DFT results

Zr₃O (zirconium oxide) (P6₃22)
functional: r2SCAN + Boltzmann transport with electron-phonon scattering
remark: this method missed its lab check on Hall coefficients for a constant mean free path; so anisotropic that a polycrystal's value can lie far from the mean
ordinary Hall coefficient R0 at 295 K in a weak field parallel to a (negative for electron-like carriers): 0.651 ×10⁻¹⁰ m³/C
low-field ordinary Hall coefficient RH at 295 K for B ∥ c: 13.4 ×10⁻¹⁰ m³/C
directionally averaged low-field Hall coefficient R0 at T = 295 K: 4.91 ×10⁻¹⁰ m³/C
phonon-limited μH at 295 K (from directional averages): 4.2 cm² V⁻¹ s⁻¹

PdSbTe (P2₁3), r2SCAN structure
functional: HSE06 + Boltzmann transport with a constant relaxation time
remark: the same calculation in r2SCAN missed its lab check on Hall coefficients for a constant mean free path; the mean Hall coefficient's sign depends on the scattering that is assumed
ordinary low-field Hall coefficient RH at 295 K (negative for electrons): -2.11 ×10⁻¹⁰ m³/C

Pt₃Bi₂S₂ (platinum bismuth sulfide) (I2₁3), r2SCAN structure
functional: LAK + Boltzmann transport with a constant relaxation time
remark: the same calculation in r2SCAN missed its lab check on Hall coefficients for a constant mean free path
ordinary low-field Hall coefficient RH at 295 K (negative for electrons): 10.6 ×10⁻¹⁰ m³/C

BaPd5 (P6/mmm), r2SCAN structure
functional: r2SCAN + Boltzmann transport with a constant mean free path
remark: this method missed its lab check; a component's sign depends on the scattering that is assumed
ordinary Hall coefficient R0 at 295 K in a weak field parallel to a (negative for electron-like carriers): 0.632 ×10⁻¹⁰ m³/C
low-field ordinary Hall coefficient RH at 295 K for B ∥ c: 3.86 ×10⁻¹⁰ m³/C
directionally averaged low-field Hall coefficient R0 at T = 295 K: 1.71 ×10⁻¹⁰ m³/C

intermetallic Zr₂Cu (I4/mmm), r2SCAN structure
functional: r2SCAN + Boltzmann transport with a constant relaxation time
remark: this method missed its lab check on Hall coefficients for a constant mean free path; the lattice has imaginary phonons at 295 K in one or more functionals; the mean Hall coefficient's sign depends on the scattering that is assumed
ordinary Hall coefficient R0 at 295 K in a weak field parallel to a (negative for electron-like carriers): 1.10 ×10⁻¹⁰ m³/C
low-field ordinary Hall coefficient RH at 295 K for B ∥ c: -1.27 ×10⁻¹⁰ m³/C
directionally averaged low-field Hall coefficient R0 at T = 295 K: 0.310 ×10⁻¹⁰ m³/C

Lu2Au (Pnma), r2SCAN structure, axes b < a < c
functional: HSE06 + Boltzmann transport with a constant mean free path
remark: the same calculation in r2SCAN missed its lab check; the mean Hall coefficient's sign depends on the scattering that is assumed
ordinary Hall coefficient R0 at 295 K in a weak field parallel to a (negative for electron-like carriers): 8.54 ×10⁻¹⁰ m³/C
initial slope dρ_H/dB of the ordinary Hall resistivity for B ∥ b at 295 K (negative if electron-like): -26.0 ×10⁻¹⁰ m³/C
low-field ordinary Hall coefficient RH at 295 K for B ∥ c: 10.0 ×10⁻¹⁰ m³/C
directionally averaged low-field Hall coefficient R0 at T = 295 K: -2.47 ×10⁻¹⁰ m³/C

SrRh2As2 (I4/mmm), r2SCAN structure
functional: r2SCAN + Boltzmann transport with a constant relaxation time
remark: this method missed its lab check on Hall coefficients for a constant mean free path; the mean Hall coefficient's sign depends on the scattering that is assumed
ordinary Hall coefficient R0 at 295 K in a weak field parallel to a (negative for electron-like carriers): 0.820 ×10⁻¹⁰ m³/C
low-field ordinary Hall coefficient RH at 295 K for B ∥ c: 0.520 ×10⁻¹⁰ m³/C
directionally averaged low-field Hall coefficient R0 at T = 295 K: 0.720 ×10⁻¹⁰ m³/C

SrPdAs (strontium palladium arsenide) (P6₃/mmc), r2SCAN structure
functional: PBEsol + Boltzmann transport with a constant mean free path
remark: the same calculation in r2SCAN missed its lab check; so anisotropic that a polycrystal's value can lie far from the mean
ordinary Hall coefficient R0 at 295 K in a weak field parallel to a (negative for electron-like carriers): 6.80 ×10⁻¹⁰ m³/C
low-field ordinary Hall coefficient RH at 295 K for B ∥ c: 4.83 ×10⁻¹⁰ m³/C
directionally averaged low-field Hall coefficient R0 at T = 295 K: 6.14 ×10⁻¹⁰ m³/C

LaNi₉Si₂ (lanthanum nickel silicide) (I4₁/amd), r2SCAN structure
functional: r2SCAN + spin-orbit coupling + Boltzmann transport with a constant relaxation time
remark: the same calculation in r2SCAN missed its lab check on Hall coefficients for a constant mean free path; so anisotropic that a polycrystal's value can lie far from the mean
ordinary Hall coefficient R0 at 295 K in a weak field parallel to a (negative for electron-like carriers): 1.04 ×10⁻¹⁰ m³/C
low-field ordinary Hall coefficient RH at 295 K for B ∥ c: -3.40 ×10⁻¹⁰ m³/C
directionally averaged low-field Hall coefficient R0 at T = 295 K: -0.438 ×10⁻¹⁰ m³/C

rock salt YAs (Fm-3m), r2SCAN structure
functional: LAK + Boltzmann transport with a constant relaxation time
remark: the same calculation in r2SCAN missed its lab check on Hall coefficients for a constant mean free path; the mean Hall coefficient's sign depends on the scattering that is assumed
ordinary low-field Hall coefficient RH at 295 K (negative for electrons): -12.1 ×10⁻¹⁰ m³/C

intermetallic SrPdIn₂ (Cmcm), r2SCAN structure, axes a < c < b
functional: LAK + Boltzmann transport with a constant relaxation time
remark: the same calculation in r2SCAN missed its lab check on Hall coefficients for a constant mean free path
ordinary Hall coefficient R0 at 295 K in a weak field parallel to a (negative for electron-like carriers): -1.15 ×10⁻¹⁰ m³/C
initial slope dρ_H/dB of the ordinary Hall resistivity for B ∥ b at 295 K (negative if electron-like): 6.56 ×10⁻¹⁰ m³/C
low-field ordinary Hall coefficient RH at 295 K for B ∥ c: 2.41 ×10⁻¹⁰ m³/C
directionally averaged low-field Hall coefficient R0 at T = 295 K: 2.61 ×10⁻¹⁰ m³/C

1T-TiSe₂, r2SCAN structure
functional: r2SCAN + Boltzmann transport with a constant mean free path
remark: this method missed its lab check; without dispersion, so weakly bound layers or chains may lie too far apart; it has a gap, or nearly one, in some functional, so may be no metal; the lattice has imaginary phonons at 295 K in one or more functionals; the mean Hall coefficient's sign depends on the scattering that is assumed; so anisotropic that a polycrystal's value can lie far from the mean
ordinary Hall coefficient R0 at 295 K in a weak field parallel to a (negative for electron-like carriers): -124 ×10⁻¹⁰ m³/C
low-field ordinary Hall coefficient RH at 295 K for B ∥ c: 44.8 ×10⁻¹⁰ m³/C
directionally averaged low-field Hall coefficient R0 at T = 295 K: -67.9 ×10⁻¹⁰ m³/C

intermetallic BaAu₂In₂ (Pnma), r2SCAN structure, axes b < a < c
functional: LAK + Boltzmann transport with a constant relaxation time
remark: the same calculation in r2SCAN missed its lab check on Hall coefficients for a constant mean free path; so anisotropic that a polycrystal's value can lie far from the mean
ordinary Hall coefficient R0 at 295 K in a weak field parallel to a (negative for electron-like carriers): 3.53 ×10⁻¹⁰ m³/C
initial slope dρ_H/dB of the ordinary Hall resistivity for B ∥ b at 295 K (negative if electron-like): 8.86 ×10⁻¹⁰ m³/C
low-field ordinary Hall coefficient RH at 295 K for B ∥ c: 4.24 ×10⁻¹⁰ m³/C
directionally averaged low-field Hall coefficient R0 at T = 295 K: 5.54 ×10⁻¹⁰ m³/C

intermetallic LuNi₄Sn (F-43m), r2SCAN structure
functional: PBEsol + Boltzmann transport with a constant relaxation time
remark: the same calculation in r2SCAN missed its lab check on Hall coefficients for a constant mean free path
ordinary low-field Hall coefficient RH at 295 K (negative for electrons): 1.32 ×10⁻¹⁰ m³/C

luberoite (Pt₅Se₄), r2SCAN structure, axes b < a < c
functional: PBEsol + Boltzmann transport with a constant relaxation time
remark: the same calculation in r2SCAN missed its lab check on Hall coefficients for a constant mean free path
directionally averaged low-field Hall coefficient R0 at T = 295 K: 1.71 ×10⁻¹⁰ m³/C

Nb₅Pd₄As₄ (niobium palladium arsenide) (I4/m), r2SCAN structure
functional: PBEsol + Boltzmann transport with a constant relaxation time
remark: the same calculation in r2SCAN missed its lab check on Hall coefficients for a constant mean free path
ordinary Hall coefficient R0 at 295 K in a weak field parallel to a (negative for electron-like carriers): 1.26 ×10⁻¹⁰ m³/C
low-field ordinary Hall coefficient RH at 295 K for B ∥ c: 10.6 ×10⁻¹⁰ m³/C
directionally averaged low-field Hall coefficient R0 at T = 295 K: 4.37 ×10⁻¹⁰ m³/C